First-principles data

[r²SCAN+rVV10] amorphous hydrogenated silicon carbonitride (a-SiCN:H) containing 39 at.% hydrogen (Si36N22C28H54 model), reaction Si-N + HBr → Si-Br + H-N of one molecule with one Si-N bond, at one 1.79 Å bond picked for a low product, with the attacked Si bonded to 4 N, and the leaving N to 3 Si at angles of 112° and 127° to the bond, with the molecule beside it, before it reacts (remark: the glass is a bond-switching model): Si–N distance (attacked atom to leaving atom) = 1.79 Å, interatomic distance from the attacked Si center to the Br of the reacting molecule = 4.20 Å, separation of the migrating hydrogen from the molecule-derived bromine = 1.43 Å, r(leaving N···transferred H) = 4.97 Å
[r²SCAN+rVV10] silicon-rich hydrogenated amorphous silicon nitride (SiN:H) with 13% H (modelled as Si52N56H16), reaction Si-N + H2 → Si-H + H-N of one molecule with one Si-N bond, at one 1.79 Å bond picked for a low product, with the attacked Si bonded to 3 N and 1 Si, and the leaving N to 3 Si at angles of 111° and 128° to the bond, in the product (remark: the glass is a bond-switching model): Si–N distance (attacked atom to leaving atom) = 2.62 Å, Si(attacked)–H(attacking, from the molecule) distance = 1.48 Å, d(H_attacking–H_transferred) = 2.80 Å, r(leaving N···transferred H) = 1.02 Å
[r²SCAN+rVV10] Si4O5N2 (amorphous), reaction Si-N + NH3 → Si-NH2 + H-N of one molecule with one Si-N bond, at one 1.71 Å bond picked as typical, with the attacked Si bonded to 1 O and 3 N, and the leaving N to 3 Si at angles of 113° and 119° to the bond, with the molecule beside it, before it reacts (remark: a learned potential made the glass; other bonds change too): Si–N distance (attacked atom to leaving atom) = 1.71 Å, interatomic distance from the attacked Si center to the N of the reacting molecule = 3.80 Å, separation of the migrating hydrogen from the molecule-derived nitrogen = 1.02 Å, r(leaving N···transferred H) = 4.77 Å
[r²SCAN+rVV10] amorphous Si3N4, reaction Si-N + HCl → Si-Cl + H-N of one molecule with one Si-N bond, at one 1.65 Å bond picked as typical, with the attacked Si bonded to 4 N, and the leaving N to 2 Si at an angle of 129° to the bond, in the product (remark: a learned potential made the glass; other bonds change too; the molecule splits at another bond first; the attacked bond doesn't fully break): Si–N distance (attacked atom to leaving atom) = 1.72 Å, interatomic distance from the attacked Si center to the Cl of the reacting molecule = 2.23 Å, separation of the migrating hydrogen from the molecule-derived chlorine = 2.37 Å, r(leaving N···transferred H) = 1.01 Å
[r²SCAN+rVV10] amorphous Si40O40N18C10H14 cell representing SiOCN with 11 at.% H, reaction Si-N + H2 → Si-H + H-N of one molecule with one Si-N bond, at one 1.75 Å bond picked for a low product, with the attacked Si bonded to 2 O and 2 N, and the leaving N to 3 Si at angles of 125° and 126° to the bond, in the product (remark: the glass is a bond-switching model): Si–N distance (attacked atom to leaving atom) = 3.39 Å, Si(attacked)–H(attacking, from the molecule) distance = 1.47 Å, d(H_attacking–H_transferred) = 3.30 Å, r(leaving N···transferred H) = 1.01 Å